When epsilon-TiO is calculated with r2SCAN+U, the bulk modulus is 191 GPa.